With HSE06, we obtain for Ru substituting for Be in wurtzite BeO in P63mc (25% Ru) a calculated gap between filled and empty levels of 1.415 eV.
Calculations on silicon replacing aluminum (site 2 of 2) in Al4 Ge1 O10 Ti1 in Amm2, no. 38 (12.5% Si-doped) with DD-RSH-CAM yield a calculated gap between filled and empty levels of 4.125 eV, a net spin moment of the cell of 1 μB and a largest spin moment on one atom of 0.738 μB.
With r2SCAN, we obtain for palladium replacing silicon in B20 ruthenium monosilicide (25% Pd-doped) a calculated gap between filled and empty levels of 0.000 eV.
Calculations on a neutral vacant tellurium site (site 3 of 7) in Mo2 S1 Te7 W2 in P3m1, no. 156 (36-atom supercell) with rVV10 yield a calculated gap between filled and empty levels of 0.000 eV.
With optPBE-vdW, we obtain for calcium replacing strontium in Au1 Fe1 O6 Sr2 in R3̄, no. 148 (1/6 substitution) (remark: not the ground state; doubtful: the moment doesn't fit the electron count, so bands are partly filled on this k-mesh) a calculated gap between filled and empty levels of 0.000 eV.
Calculations on Mg substituting for Sc (site 1 of 3) in Sc6GaN7 in I4/mmm (8.33% Mg) with PBEsol yield a calculated gap between filled and empty levels of 0.000 eV.
Calculations on cobalt replacing gold in Au1 S2 Tl1 in P4/mbm, no. 127 (1/8 substitution) with BLYP yield a calculated gap between filled and empty levels of 0.000 eV.
With HSE06+D3(BJ), we obtain for antimony replacing sulfur (site 2 of 3) in Hf3 S3 Se7 Sn2 in P3m1, no. 156 (1/9 substitution) a calculated gap between filled and empty levels of 0.000 eV.
With r²SCAN0, we obtain for a neutral vacant cobalt site in Co1 F5 Mg1 in C2/c, no. 15 (28-atom supercell) (remark: not the ground state) a calculated gap between filled and empty levels of 0.372 eV, a net spin moment of the cell of 15 μB and a largest spin moment on one atom of 3.510 μB.
Calculations on platinum replacing lithium (10-fold site) in Br2 Li4 O1 in I4/mmm, no. 139 (1/36 substitution) with DD-RSH-CAM yield a calculated gap between filled and empty levels of 3.861 eV, a net spin moment of the cell of 1 μB and a largest spin moment on one atom of 0.628 μB.
With r²SCAN+rVV10, we obtain for a substitutional cobalt dopant in BC8 silicon (1/64 substitution) a calculated gap between filled and empty levels of 0.000 eV.
With HSE06, we obtain for bismuth replacing tin (next to 2 S and 4 Se) in Pb3 S4 Se1 Sn2 in I4mm, no. 107 (1/10 substitution) a calculated gap between filled and empty levels of 0.000 eV.
Calculations on As2 Ga5 In2 Sb5 in Imm2, no. 44 with SG4 yield a calculated gap between filled and empty levels of 0.000 eV.
Calculations on silicon replacing tellurium (3-fold site) in rhombohedral antimony(III) telluride (4.76% Si-doped) with LDA yield a calculated gap between filled and empty levels of 0.000 eV.
With PBEsol, we obtain for cobalt replacing chromium (next to 8 Al and 6 Cr) in Al1 Cr1 in Pnma, no. 62 (1/16 substitution) (remark: doubtful: the moment doesn't fit the electron count, so bands are partly filled on this k-mesh) a calculated gap between filled and empty levels of 0.000 eV.
With r²SCANh, we obtain for Mo1 S6 Te2 W3 in P6̄m2, no. 187 a calculated gap between filled and empty levels of 0.195 eV.
Calculations on zinc replacing palladium in Pd1 Si1 Zr1 in Pnma, no. 62 (1/8 substitution) with HSE06 yield a calculated gap between filled and empty levels of 0.000 eV.
Calculations on arsenic replacing tellurium (site 7 of 7) in Hg6 Mg1 Te7 in Cm, no. 8 (1/21 substitution) with r2SCAN yield a calculated gap between filled and empty levels of 0.000 eV.
Calculations on I1 Mg2 S2 Te5 Zn6 in Cm, no. 8 (distant dopant pair) with HISS yield a calculated gap between filled and empty levels of 1.930 eV.
With LDA, we obtain for As substituting for Sb (next to 1 Ga and 3 In) in In3Ga2AlSb6 in Pm (1 in 12) a calculated gap between filled and empty levels of 0.044 eV.
Calculations on a neutral Tl vacancy (3-fold site) in Tl2CuAsO4 in P21 (32-atom cell) with DD-RSH-CAM yield a calculated gap between filled and empty levels of 2.428 eV, a net spin moment of the cell of 1 μB and a largest spin moment on one atom of 0.671 μB.
Calculations on I substituting for Cl (next to 1 Au) in Cs2AgAuCl6 in I4/mmm (1 in 18) with r2SCAN (remark: doubtful: two programs disagree under PBEsol) yield a calculated gap between filled and empty levels of 0.599 eV.
With HSE06, we obtain for Sn substituting for Ga (site 1 of 7) in Ga7AlP2Sb6 in R3m (14.3% Sn) a calculated gap between filled and empty levels of 0.000 eV.
With r2SCAN, we obtain for Na8 Sb1 Se7 in Cm, no. 8 (intermediate pair configuration) a calculated gap between filled and empty levels of 0.129 eV.
With HSE06, we obtain for phosphorus replacing oxygen (site 2 of 2) in C4 F2 O2 Tl1 in P1̄, no. 2 (12.5% P-doped) a calculated gap between filled and empty levels of 1.071 eV, a net spin moment of the cell of 1 μB and a largest spin moment on one atom of 0.219 μB.
With GFN1-xTB (tight binding), we obtain for a neutral Si vacancy (site 2 of 9) in Sn2Ge5Si9 in P1 (32-atom cell) a calculated gap between filled and empty levels of 0.000 eV.
With r2SCAN, we obtain for oxygen replacing carbon (site 1 of 5) in silicon carbide (SiC) in P3m1, no. 156 (1/35 substitution) (remark: doubtful) a calculated gap between filled and empty levels of 0.430 eV.
With HSE06, we obtain for sulfur replacing antimony (site 3 of 4) in Ga2 In5 Sb7 in I4̄m2, no. 119 (1/14 substitution) a calculated gap between filled and empty levels of 0.000 eV.
With HSE06, we obtain for the neutral selenium self-interstitial in Se2 Si2 Ti1 Zr1 in P4mm, no. 99 (48-atom supercell) a calculated gap between filled and empty levels of 0.000 eV.
With HSE06, we obtain for Br1 O15 Pb8 in Imm2, no. 44 a calculated gap between filled and empty levels of 0.000 eV.
Calculations on Se substituting for As in K2SiAs2 in Ibam (1 in 12) with GW (G0W0@r²SCAN) yield a calculated gap between filled and empty levels of 1.100 eV.
Calculations on silicon replacing oxygen (site 5 of 5) in yttrium oxyorthogermanate (Y₂GeO₅) in C2/c, no. 15 (1/20 substitution) with DD-r²SCANH yield a calculated gap between filled and empty levels of 3.080 eV.